When the band of the rock of CH3 bonded to N (the 3rd highest in wavenumber of 3 such; 3 modes per cell) at the reacting site after the step O-Mo(NMe2)3* → O-MoH(NMe2)2* + MeN=CH2 (earlier: Mo(NMe2)4 binds at O-H and loses NMe2 as HNMe2) on α-cristobalite SiO2(101) with a single-silanol density of 4.9 nm⁻² (1.6 nm² per periodic cell) is calculated with r2SCAN+rVV10 (remark: such values missed their lab check in r2SCAN+rVV10; the product may have lower forms), the harmonic wavenumber of the lowest mode in the band is 1059 1/cm and the highest harmonic frequency in the band is 1084 1/cm. We ran r2SCAN+rVV10 on the band of the scissor of CH2 bonded to C and Ru (mixed with the antisymmetric deformation of CH3 bonded to C; 2 modes per cell) at the reacting site after the step Ru(dmbd)(CO)3 → Ru(dmbd)(CO)2* + CO (dmbd = 2,3-dimethylbutadiene) on β-Si3N4(0001) with 6.0 NH2/nm² and 6.0 NH/nm² (1.5 nm² per periodic cell) (remark: such values missed their lab check in r2SCAN+rVV10; the product may have lower forms) and found that its harmonic wavenumber of the lowest mode in the band is 1483 1/cm and its highest harmonic frequency in the band is 1501 1/cm. We ran r2SCAN+rVV10 on the band of the torsion of CH3 bonded to three Ru (mixed with the rock of CH3 bonded to three Ru; 3 modes per cell) at the reacting site after the step AlMe2* → AlMe* + Me* (earlier: AlMe3 monomer dissociates at its bond to Me) on clean Ru(0001) surface (1.0 nm² per periodic cell) (remark: such values missed their lab check in r2SCAN+rVV10; one Me had left the Al atom beforehand, which the equation doesn't show; the product may have lower forms) and found that its harmonic wavenumber of the lowest mode in the band is 468 1/cm and its highest harmonic frequency in the band is 487 1/cm. We ran r2SCAN+rVV10 on the band of the antisymmetric Rh-C stretch of C bonded to O and three Rh (mixed with the skeletal bend at C bonded to O and three Rh; skeletal bend at Rh bonded to C and 9 Rh; 2 modes per cell) at the reacting site after the step CoCp(CO)2 → Co(C5H5)(CO)* + CO* on clean Rh(111) surface (1.0 nm² per periodic cell) (remark: such values missed their lab check in r2SCAN+rVV10; the product may have lower forms) and found that its harmonic wavenumber of the lowest mode in the band is 309 1/cm and its highest harmonic frequency in the band is 325 1/cm. When the band of the rock of CH3 bonded to Si (mixed with the antisymmetric Si-C stretch of CH3 bonded to Si; the lower in wavenumber of 2 such; 2 modes per cell) at the reacting site after the step O-H* + SiMe3(NMe2) → O-SiMe3* + HNMe2 on hydroxylated monoclinic HfO2(-111), with 2.3 terminal OH and 2.3 bridging OH per nm² (1.3 nm² cell) is calculated with r2SCAN+rVV10 (remark: such values missed their lab check in r2SCAN+rVV10; the product may have lower forms), the harmonic wavenumber of the lowest mode in the band is 745 1/cm and the highest harmonic frequency in the band is 754 1/cm. We ran r2SCAN+rVV10 on the band of the Si-H stretch of SiH2 bonded to two O (2 modes per cell) at the reacting site after the step O-SiH2(NHtBu)* + H2O → O-SiH2(OH)* + tBuNH2 (earlier: SiH2(NHtBu)2 binds at O-H and loses NHtBu as tBuNH2) on amorphous InGaZnO4 surface carrying 6.9 × 10¹⁴ OH/cm² (1.2 nm² per periodic cell) (remark: such values missed their lab check in r2SCAN+rVV10; one small patch, and a learned potential made the glass; the product may have lower forms) and found that its harmonic wavenumber of the lowest mode in the band is 2213 1/cm, its highest harmonic frequency in the band is 2240 1/cm, its harmonic vibrational wavenumber for light polarised along the surface normal is 2216 1/cm and its ω_harm (E ∥ surface) is 2223 1/cm.